Computed values

formula & system & theory & remark & result \\
\hline
acid hydrolysis of the Ge–O bond in the GeO$_2$ cluster model Ge(OGeH$_3$)(OH)$_2$-OGeH$_3$ by aqueous H$_3$O⁺ & 3 additional explicit water molecules, 1 M etchant, associative mechanism & LC-ωPBE-D3(BJ)/SMD//B3LYP-D4 & this method missed its lab check; in ωB97M-V/SMD it lies below a neighboring minimum, so is no barrier from that side; probably too high, as the hydronium must stay beside the bond & relative Gibbs energy of TS2 (hydrogen transfer, 25 °C, separated reactants as zero) 47.2 kJ/mol \\
aqueous-phase oxidation of Ge(SiH$_3$)(OH)F-SiH$_3$ (a model cluster for SiGe) with H$_2$O$_2$ at the Ge-Si bond & 3 extra explicit H2O, [etchant] = 1 M, multistep oxidation pathway & LC-ωPBE-D3(BJ)/SMD//B3LYP-D4 & this method missed its lab check; in ωB97M-V/SMD it lies below a neighboring minimum, so is no barrier from that side & ΔG$_{TS2}$ (Ge-Si breaking + 2 H transfers, T = 25 °C, relative to the free reactants) 74.3 kJ/mol \\
aqueous-phase oxidation of In(OH)$_2$(H$_2$O)-SbH$_2$ (a model cluster for InSb) with Br$_2$ at the In-Sb bond & 3 extra explicit H2O, [etchant] = 1 M, multistep oxidation pathway & ωB97M-V/C-PCM//B3LYP-D4 & this method missed its lab check; no saddle was found, so a constrained structure stands in for it; in ωB97M-V/SMD it lies below a neighboring minimum, so is no barrier from that side; includes the metal's uptake of water; the metal may hold too few waters & G$_{rel}$(TS2) at 25 °C (Sb–O bond making, isolated reactants = 0) -183.1 kJ/mol \\
wet-etch step in which aqueous OH⁻ and N(CH$_3$)$_4$⁺ together break the Si-Ge bond of the SiGe model SiH(GeH$_3$)(OH)-GeH$_3$ & 1 M pre-complexed etchant, +3 explicit H2O, associative route & ωB97M-V/SMD//B3LYP-D4 & this method missed its lab check; in ωB97M-V/SMD it lies below a neighboring minimum, so is no barrier from that side & Gibbs energy of the Si–Ge cleavage transition state (TS2) at 25 °C measured from the reactants at infinite separation -5.1 kJ/mol \\
acid hydrolysis of the Si–O bond in the SiO$_2$ cluster model Si(OH)$_2$F-OSi(OH)$_3$ by aqueous H$_3$O⁺ & 4 additional explicit water molecules, 1 M etchant, associative mechanism & r2SCAN-D4/SMD//B3LYP-D4 & this method missed its lab check; in ωB97M-V/SMD it lies below a neighboring minimum, so is no barrier from that side; probably too high, as the hydronium must stay beside the bond & relative Gibbs energy of TS2 (hydrogen transfer, 25 °C, separated reactants as zero) 41.2 kJ/mol \\
the aqueous cleavage of the Si-Ge bond of SiH3-GeH3 (a cluster model of SiGe) by F⁻ with NH4⁺ & 3 further explicit waters, etchant at 1 mol/L, its parts already together, associative path & ωB97M-V/C-PCM//B3LYP-D4 & this method missed its lab check; no saddle was found, so a constrained structure stands in for it & Gibbs energy of the Si–Ge cleavage transition state (TS2) at 25 °C measured from the reactants at infinite separation 62.4 kJ/mol; G$_{rel}$ of the 3rd TS (Si-O bond-forming step, T = 25 °C, zero at separated reactants) 66.1 kJ/mol \\
the aqueous cleavage of the Si-Si bond of Si(SiH3)3-SiH3 (a cluster model of silicon) by OH⁻ & 3 further explicit waters, etchant at 1 mol/L, associative path & LC-ωPBE-D3(BJ)/SMD//B3LYP-D4 & this method missed its lab check; no saddle was found, so a constrained structure stands in for it; in ωB97M-V/SMD it lies below a neighboring minimum, so is no barrier from that side & relative Gibbs energy of TS2 (Si-Si cleavage, 25 °C, separated reactants = 0) 60.1 kJ/mol \\
Si-N bond breaking in silicon nitride (modeled by the cluster Si(NH$_2$)$_2$(OH)-NH$_2$) by an aqueous etchant of HF plus H$_3$PO$_4$ & 1 M pre-complexed etchant, +3 explicit H2O, associative route & PBE0-D3(BJ)/SMD//B3LYP-D4 & this method missed its lab check; in ωB97M-V/SMD it lies below a neighboring minimum, so is no barrier from that side & ΔG(TS2, 2 H transfers) vs. separated reactants at 25 °C -41.5 kJ/mol; Gibbs free energy of TS3 (H transfer) relative to the separated reactants at 25 °C -85.5 kJ/mol; Gibbs free energy of the fifth transition state (2 H transfers) relative to the separated reactants at 25 °C -106.2 kJ/mol \\
the aqueous oxidation of the Ge-Si bond of GeH(OH)2-SiH3 (a cluster model of SiGe) by H2O2 & 3 further explicit waters, etchant at 1 mol/L, multistep oxidation & LC-ωPBE-D3(BJ)/SMD//B3LYP-D4 & this method missed its lab check; in ωB97M-V/SMD it lies below a neighboring minimum, so is no barrier from that side & Gibbs energy of the Ge–Si cleavage transition state (TS2) at 25 °C measured from the reactants at infinite separation 99.2 kJ/mol \\
Si-Cl bond cleavage in SiH(SiH$_3$)$_2$-Cl (cluster model of halogen-etched Si) by aqueous HF$_2$⁻ & 3 additional explicit water molecules, 1 M etchant, associative mechanism & ωB97M-V/SMD//B3LYP-D4 & this method missed its lab check; no saddle was found, so a constrained structure stands in for it & Gibbs energy of the Si–Cl cleavage transition state (TS2) at 25 °C measured from the reactants at infinite separation -8.6 kJ/mol \\
the aqueous cleavage of the Si-Cl bond of SiH(SiH3)2-Cl (a cluster model of silicon after a halogen's etch) by F⁻ & 3 further explicit waters, etchant at 1 mol/L, associative path & ωB97M-V/C-PCM//B3LYP-D4 & this method missed its lab check; no saddle was found, so a constrained structure stands in for it & Gibbs energy of the Si–Cl cleavage transition state (TS2) at 25 °C measured from the reactants at infinite separation -40.9 kJ/mol \\
aqueous-phase scission of the yttrium–oxygen bond in Y(OH)$_2$(H$_2$O)-OY(OH)$_2$(H$_2$O) (a molecular model for Y$_2$O$_3$) by the F⁻ ion & 3 extra explicit H2O, [etchant] = 1 M, incoming ligand coordinates to the metal first & PBE0-D3(BJ)/SMD//B3LYP-D4 & this method missed its lab check; in ωB97M-V/SMD it lies below a neighboring minimum, so is no barrier from that side; includes the metal's uptake of water; the metal may hold too few waters; forms with a further bridge, which can be much lower, were left out & Gibbs energy of the Y–O cleavage/H-transfer transition state TS2 at 25 °C relative to the reactants at infinite separation -32.2 kJ/mol \\